1. Ag2HgGeTeSe3 (111) surface (Cm): DFT (r2SCAN) surface energy 0.26 J/m²
2. AgZnGaS3 (105) surface (I-42d): r²SCAN+rVV10 surface energy 0.63 J/m²
3. Sr2Ga (Pnma), (102) surface: r²SCAN+rVV10 surface energy 0.53 J/m²
4. ErZnAsO (103) surface (P4/nmm): r²SCAN+rVV10 (remark: may be polar) surface energy 1.16 J/m²